DFT results

rhombohedral Ba2Pd6AuB (space group R-3m)
functional: r2SCAN
E_form: -0.6 eV per atom

hexagonal Cu6GeWSe8 (space group P63mc)
functional: r2SCAN
volume per atom: 22 Å³/atom

MgV2Rh3Sb3 (space group Cc)
functional: r2SCAN
m*_DOS (electrons): 1.3 m_0
300 K effective density of conduction-band states N_C: 3.6e+19 per cm³
ΔE to next CB: 0.29 eV
hole effective mass: 2.9 m_0
density of states effective mass of holes: 6.0 m_0
hole effective density of states (Nv) at room temperature: 3.7e+20 per cm³

monoclinic RaSeO3 (space group P21/m)
functional: r²SCAN with spin–orbit coupling
r2SCAN+SOC band gap: 4.46 eV

hexagonal HfZr2B6 (space group P6/mmm)
functional: r2SCAN
Im ε_inter at ħω = 0.5 eV: 18
Im ε_inter at ħω = 0.75 eV: 24
Im ε_inter at ħω = 1 eV: 27
Im ε_inter at ħω = 1.25 eV: 27
Im ε_inter at ħω = 1.5 eV: 27
Im ε_inter at ħω = 2 eV: 21

Ac2AgAu3 (space group Pmm2)
functional: r2SCAN
Im ε_inter at ħω = 3 eV: 3.1
Im ε_inter at ħω = 5 eV: 6.9

PdPt6Cu (space group Fm-3m)
functional: r2SCAN
E_form: -0.1 eV per atom

rhombohedral CaLaSbTe (space group R3m)
functional: r²SCAN+rVV10
effective mass of electrons: 0.32 m_0

TiTaW14 (space group Cmmm)
functional: r2SCAN
bulk resistivity times mean free path along the axis where the product is largest: 12.5 ×10⁻¹⁶ Ω m²

CaPt8P2 (space group C2/m)
functional: r2SCAN
Ca 3d partial density of states at the Fermi level per eV per Ca atom: 0.12
Pt 5d partial density of states at the Fermi level per eV per Pt atom: 0.43
P 3p partial density of states at the Fermi level per eV per P atom: 0.23

rhombohedral Ni2ZrSnO6 (space group R3)
functional: r²SCAN+U
ab-plane effective electron mass: 0.55 m_0
effective electron mass in the c direction: 0.64 m_0

RbAg4Cu3F12 (space group Im-3)
functional: r²SCAN+U
volume per atom: 15 Å³/atom

rhombohedral CaHg(CO3)2 (space group R-3)
functional: HSE06
calculated minimum direct energy gap: 4.62 eV
calculated band-gap energy (incl. SOC): 3.76 eV
calculated lowest direct bandgap including spin-orbit interaction: 4.59 eV

orthorhombic NbVW2 (space group Immm)
functional: r2SCAN
Im ε_inter at ħω = 0.5 eV: 71
Im ε_inter at ħω = 0.75 eV: 35
Im ε_inter at ħω = 1 eV: 27
Im ε_inter at ħω = 1.25 eV: 27
Im ε_inter at ħω = 1.5 eV: 28
Im ε_inter at ħω = 2 eV: 24

triclinic Bi4(P2Se6)3 (space group P-1)
functional: r²SCAN with spin–orbit coupling
magnitude of the valence-band spin splitting: 0.00 meV
VB spin-splitting coefficient α: 0.00 eV Å
CB spin splitting: 0.00 meV
conduction-band spin-splitting constant α: 0.00 eV Å

tetragonal Ba2CuO2I2 (space group I4/mmm)
functional: r²SCAN+rVV10
E_form: -2.0 eV per atom

Sr4Ru3O10 (space group Cmce)
functional: r2SCAN
Drude plasma energy ħΩ_p: 2.09 eV
rms electron group velocity at E_F: 3.78 ×10⁵ m/s
ρ·λ: 46.1 ×10⁻¹⁶ Ω m²
maximum plasma energy ħω_p: 2.55 eV
resistivity × MFP along the best axis: 31.2 ×10⁻¹⁶ Ω m²
spin polarisation of the current: -100 %

triclinic C12H10BiBr3N2 (space group P-1)
functional: r²SCAN+rVV10
B/G ratio: 2.06
longitudinal sound velocity v_L: 3.24 km s⁻¹
speed of sound (transverse waves): 1.76 km s⁻¹
mean acoustic wave velocity: 1.96 km s⁻¹
Debye temperature θ_D: 249 K
minimal lattice thermal conductivity (k_min): 0.68 W/mK

monoclinic CsHgBeF6 (space group C2)
functional: r2SCAN
average Cs Bader charge: 0.96 e
average Hg Bader charge: 1.61 e
average Be Bader charge: 1.78 e
average F Bader charge: -0.72 e

Ir3Sn7 (space group Im-3m)
functional: r2SCAN
mean Ir Bader volume: 22.5 Å3
mean Sn Bader volume: 20.3 Å3

tetragonal Ba2Pt3Sn4Ge (space group P-4m2)
functional: r2SCAN
mean Ba Bader volume: 25.9 Å3
mean Pt Bader volume: 27.8 Å3
mean Sn Bader volume: 22.3 Å3
mean Ge Bader volume: 23.1 Å3

tetragonal Tl2CuCdF6 (space group I4/mmm)
functional: r²SCAN+U
average Tl Bader charge: 0.89 e
average Cu Bader charge: 1.44 e
average Cd Bader charge: 1.49 e
average F Bader charge: -0.79 e

monoclinic Mg8PdGa2 (space group C2/m)
functional: r2SCAN
principal EFG component V_zz at the Pd site: -2.47 ×10²¹ V/m²
Pd-site field-gradient asymmetry parameter: 0.15
magnitude of the Pd quadrupole coupling constant: 39.4 MHz
max. NQR freq. (Pd): 11.8 MHz
principal EFG component V_zz at the Ga site: 3.03 ×10²¹ V/m²
Ga-site field-gradient asymmetry parameter: 0.69

orthorhombic Sr3Bi2O (space group Cmcm)
functional: HSE06
calculated bandgap: 0.0 eV

La2Rh4Ga3Al (space group P-4m2)
functional: r2SCAN
principal EFG component V_zz at the La site: -0.69 ×10²¹ V/m²
La-site field-gradient asymmetry parameter: 0.66
magnitude of the La quadrupole coupling constant: 3.42 MHz
max. NQR freq. (La): 0.700 MHz
principal EFG component V_zz at the Al site: -0.30 ×10²¹ V/m²
Al-site field-gradient asymmetry parameter: 0.00

tetragonal PbSnGeBr6 (space group P42nm)
functional: r²SCAN+rVV10
minimum germanium–bromine bond distance d_min: 2.79 Å
minimum tin–bromine bond distance d_min: 2.95 Å
minimum lead–bromine bond distance d_min: 3.00 Å

cubic AgTe3 (space group Im-3m)
functional: r²SCAN+rVV10
CIELAB lightness L*: 94
color coordinate a*: -9
b* coordinate in CIELAB colour space: 29
colour coordinate C* (CIELAB): 30

hexagonal CaLa5Al3 (space group P63/mcm)
functional: r2SCAN
mean Ca Bader volume: 17.0 Å3
mean La Bader volume: 28.3 Å3
mean Al Bader volume: 38.4 Å3

rhombohedral LaZnGeBr (space group R-3m)
functional: r²SCAN+rVV10
average La Bader charge: 1.66 e
average Zn Bader charge: 0.22 e
average Ge Bader charge: -1.15 e
average Br Bader charge: -0.73 e

Ba4Au3Bi (space group I4/mmm)
functional: r2SCAN
electronic density of states N(E_F) with SO coupling: 0.65 per eV per atom

Ba4Sr3Zn (space group P4/mmm)
functional: r2SCAN
DOS at the Fermi level: 0.71 per eV per atom

triclinic ZnIn3AsTe4 (space group P1)
functional: r²SCAN+rVV10 shifted to the HSE06 gap
calculated absorption onset relative to the band gap: 0.07 eV
direct-transition absorption onset at α = 10 × 10⁴ cm⁻¹: 2.40 eV
direct contribution to the absorption coefficient at 589 nm: 5.5 per μm
η_max of an ideal 0.5 μm thick solar cell (direct transitions only): 29.7 %